crystal	space group	case	method	remark	result	observed
rhombohedral Al1 La1 S3	R-3c	-	MACE-MPA-0+D3(BJ) (machine-learned potential)	doubtful: the cell is unstable against strain in DFT	bulk modulus K 101 GPa	-
cubic Li1 Te2 Yb1	Fd-3m	-	HSE06	-	density 6.548 g/cm^3; mean NN distance 3.020 angstrom; unit-cell parameter a 12.09 angstrom	-
hexagonal Cu6 Nb1 Ti2	P6/mmm	-	SCAN+rVV10	-	density of states within about 0.2 eV of the Fermi energy 0.473 states/eV per atom	-
trigonal Bi4 Ti1 Zr3	P3m1	-	GGA-PBEsol	-	min. optical phonon freq. at Γ (imag. as negative) 66.43 1/cm	-
tetragonal H4 Mg2 Pd1	I4/mmm	-	PET-MAD-S 1.6 (machine-learned potential)	-	c44 41.94 GPa; νH 0.230; longitudinal wave speed cL in a polycrystal 5.678 km/s; polycrystalline shear wave velocity 3.362 km/s; θD^el 532.2 K	-
SrZnS2O8	P-3	-	GGA-PBEsol	-	hole effective mass mh* harmonically averaged over directions 2.010 m_e; GH 30.48 GPa; Hill Young's modulus EH 73.82 GPa; c11 77.45 GPa; c12 7.34 GPa	-
orthorhombic Fe1 Pd1 Pt6	Pmm2	-	optB88-vdW	-	density of states within about 0.2 eV of the Fermi energy 1.284 states/eV per atom; spin polarization P close to the Fermi level -13.49 %; largest local spin magnetic moment μ_spin 3.120 μB	-
monoclinic Cu2 Hg1 S2 Se1 Si1 Te1	Cm	+2% uniaxial strain along [001]	revM11	-	theoretical band gap 5.7 eV	-
NaZnAsO4	I-4	-	SevenNet-0 (machine-learned potential)	-	bulk modulus K 37 GPa	-
tetragonal Au2 Mn1 Pt9	P4/mmm	+1.5% biaxial strain in the (100) plane, other dimensions held	PBEsol+DMFT	-	highest long-lived on-site d-electron moment in the paramagnetic (PM) phase 4.076 μB; maximum short-time (τ = 0) d-shell moment 4.171 μB	-
rhombohedral Ir1 Pd3 Y2	R-3m	at 12 GPa	r²SCAN+SOC	-	density of states within about 0.2 eV of the Fermi energy 0.712 states/eV per atom	-
tetragonal Cd1 Pb1 Se1 Te1	P4/mmm	-	r²SCAN	-	mean atomic volume 29 A^3/atom	-
orthorhombic Cu1 Mg1 Ru1 Zn1	Pmmm	+2.4% biaxial strain in the (001) plane	vdW-DF2	-	density of states within about 0.2 eV of the Fermi energy 0.500 states/eV per atom; Fermi-surface average of vF 3.749 10⁵ m/s; elastic strain energy 9.111 meV atom⁻¹; average of the two in-plane principal stresses (tension taken as positive) 3.840 GPa	-
tetragonal Co1 Fe1 Mn1 Ni1	I-4m2	-	LDA	-	density of states within about 0.2 eV of the Fermi energy 1.292 states/eV per atom; Fermi-surface average of vF 2.345 10⁵ m/s; spin polarization P close to the Fermi level 21.33 %; GH 147.1 GPa; Hill Young's modulus EH 374.2 GPa; c11 366.1 GPa	Co1 Fe1 Mn1 Ni1 (Fm-3m): shear modulus 77 GPa (polycrystal)
monoclinic Cr1 P4 Ti3	P2/m	-	GGA-PBEsol	not the ground state	net magnetic moment μ 0.2 μ_B/atom	-
orthorhombic Ti1 W3	Immm	-	GGA-PBEsol	-	mean atomic volume 16 A^3/atom	-
ZrNbMnFe	F-43m	-	HSE06	-	density of states within about 0.2 eV of the Fermi energy 0.251 states/eV per atom; Fermi-surface average of vF 5.354 10⁵ m/s	-
tetragonal La2 Mo1 O2	I4/mmm	-	v2-sregTM	doubtful: a missing or small moment may come from starting with too little spin, or none	density of states within about 0.2 eV of the Fermi energy 1.257 states/eV per atom	-
MnFeCo2Ni4	Pmm2	-4.5% biaxial strain in the (001) plane, other dimensions held	r²SCAN	-	net magnetic moment μ 1.5 μ_B/atom	-
monoclinic Fe2 Hf3 Si4	C2/m	-	r²SCAN	-	mean atomic volume 15 A^3/atom	-
rhombohedral Ag2 Co2 Cu3	R3m	-	GGA-PBEsol	-	enthalpy of formation 0.2 eV/atom	-
alpha-WC	-	-	GGA-PBEsol	-	R(589 nm) 45.40 %; RI at 589 nm 4.763; Im(ñ) at 589 nm 1.297; RI at 193 nm 2.724; Im(ñ) at 193 nm 2.031	-
tetragonal Hf2 O8 Ti1 Zr1	P-42m	-1% biaxial strain in the (001) plane	GGA-PBEsol	-	unit-cell parameter a 4.976 angstrom; unit cell dimension c 5.073 angstrom; density 8.251 g/cm^3; mean NN distance 1.980 angstrom; minimum first-shell distance around Zr 2.112 angstrom; distance from Zr to its farthest first-shell neighbor 2.267 angstrom	-
orthorhombic Hg1 Pb1 Te2	Amm2	at 4 GPa	r²SCAN+rVV10	-	density of states within about 0.2 eV of the Fermi energy 0.395 states/eV per atom; Fermi-surface average of vF 5.007 10⁵ m/s	-
ZnCuAg3	Cm	on the lattice of ZnAuAg3	r²SCAN	-	density of states within about 0.4 eV of the Fermi energy 0.274 states/eV per atom	-
rhombohedral Ag3 As1 O3	R3c	+1.5% biaxial strain in the (0001) plane	LDA	-	hole effective mass mh* harmonically averaged over directions 1.222 m_e; elastic strain energy 2.212 meV atom⁻¹; average of the two in-plane principal stresses (tension taken as positive) 1.705 GPa	-
trigonal Mo1 Pt2 Se5 Te1	P3m1	-	rVV10	-	mean atomic volume 23 A^3/atom	-
tetragonal Pb1 Se3 Sn1 Zn1	I4mm	at 1 GPa	PET-MAD-S 1.6 (machine-learned potential)	-	mean atomic volume 26 A^3/atom	-
tetragonal Cr1 Ni6 Pb1	P4/mmm	-	GGA-PBEsol	-	enthalpy of formation 0.1 eV/atom	-
monoclinic Bi1 O6 Sr2 Ta1	C2/m	on the lattice of Ba2BiTaO6	SCAN	-	electron effective mass m* 0.49 m_e	-
MgNi2O3	C2/m	-	HSE06	-	density 5.708 g/cm^3; mean NN distance 2.091 angstrom; unit-cell parameter a 5.139 angstrom; lattice parameter b 8.902 angstrom; unit cell dimension c 5.120 angstrom; angle β between the conventional lattice vectors a and c 109.6 °	-
cubic Cs2 F6 N1 Na1	Fm-3m	-	r²SCAN+D4+SOC	-	mean atomic volume 16 A^3/atom	-